DFT results

TM gives Cd4SnSe5 (I4/mmm) a mean density of states in a window of roughly ±0.2 eV centred on E_F of 0.145 states/eV per atom.

hybrid DFT (HSE06) predicts that AuK2Br2Cl2 (Cmmm) (-0.5% biaxial strain in the (001) plane) has a mean density of states in a window of roughly ±0.2 eV centred on E_F of 0.420 states/eV per atom, a strain-induced change in total energy of 0.094 meV atom⁻¹ and a direction-averaged in-plane stress σ_ip (positive for tension) of -0.154 GPa.

r2SCAN+D4 predicts that CuAl (P6/mmm) (+2.4% uniaxial strain along [1-100], other dimensions held) has a mean density of states in a window of roughly ±0.2 eV centred on E_F of 0.288 states/eV per atom and an axial stress under uniaxial loading (tensile positive) of 4.708 GPa.

DFT (r2SCAN) gives BaAuSn3 (I4mm) a mean density of states in a window of roughly ±0.2 eV centred on E_F of 0.243 states/eV per atom, an unscreened plasma energy averaged over polarisation directions of 4.478 eV, a ħω_p,ab of 5.265 eV, a Drude ħω_p (c-axis component) of 2.175 eV, a directionally averaged resistivity–mean free path product of 25.61 10⁻¹⁶ Ω m² and a basal-plane ρλ of 19.07 10⁻¹⁶ Ω m².

DFT (r2SCAN) gives In2Al2N2PAs (Pmm2) (-1% biaxial strain in the (100) plane) a mean density of states in a window of roughly ±0.2 eV centred on E_F of 0.159 states/eV per atom, a strain-induced change in total energy of 2.017 meV atom⁻¹ and a direction-averaged in-plane stress σ_ip (positive for tension) of -1.726 GPa.

PBEsol+SOC gives GaZnPdRh (F-43m) a mean density of states in a window of roughly ±0.2 eV centred on E_F of 0.468 states/eV per atom and a mean carrier speed at the Fermi energy of 5.040 10⁵ m/s.

AM05 gives LaNiIn3 (I-4m2) a mean density of states in a window of roughly ±0.2 eV centred on E_F of 0.641 states/eV per atom.

r2SCAN+SOC gives Sn2InAg (P4/mmm) (+4.5% shear strain between [100] and [001]) a mean density of states in a window of roughly ±0.2 eV centred on E_F of 0.387 states/eV per atom, a mean carrier speed at the Fermi energy of 9.522 10⁵ m/s and a σ_shear of 0.218 GPa.

AM05 predicts that SrPdPt2O6 (Cmmm) (+4.5% biaxial strain in the (100) plane) has a mean density of states in a window of roughly ±0.2 eV centred on E_F of 0.356 states/eV per atom.

DFT (r2SCAN) predicts that AlMo4SiN2 (P-6m2) (on the lattice of Ti4AlSiN2) has a mean density of states in a window of roughly ±0.2 eV centred on E_F of 0.942 states/eV per atom.

DFT (PBEsol) predicts that AlMoNbTi (P4mm) (+3.6% shear strain between [001] and [110]) has a mean density of states in a window of roughly ±0.2 eV centred on E_F of 0.489 states/eV per atom, a mean carrier speed at the Fermi energy of 2.901 10⁵ m/s, a strain-induced change in total energy of 5.175 meV atom⁻¹ and a σ_shear of 2.796 GPa.

DFT (PBEsol) gives Zn4NiLu (P-6m2) a mean density of states in a window of roughly ±0.2 eV centred on E_F of 0.486 states/eV per atom, a modulus of rigidity (Hill average) of 59.59 GPa, an E_Hill of 151.7 GPa, a second-order elastic constant C11 of 183.2 GPa, a second-order elastic constant C12 of 75.23 GPa and a second-order elastic constant C13 of 66.98 GPa.

r2SCAN-L predicts that AgCs3Te (P63/m) (-0.5% uniaxial strain along [0001]) (remark: doubtful) has a mean density of states in a window of roughly ±0.2 eV centred on E_F of 0.370 states/eV per atom.

WC gives PtRu2 (P63/mmc) a mean density of states in a window of roughly ±0.2 eV centred on E_F of 1.162 states/eV per atom.

hybrid DFT (HSE06) gives NiCrP (P-62m) a mean density of states in a window of roughly ±0.2 eV centred on E_F of 0.118 states/eV per atom, a spin polarization near the Fermi level of 21.63 % and a largest atomic spin magnetic moment of 3.351 μB.

hybrid DFT (HSE06) gives HfNbCGa (P63mc) (on the lattice of HfNbCSn) a mean density of states in a window of roughly ±0.2 eV centred on E_F of 0.250 states/eV per atom.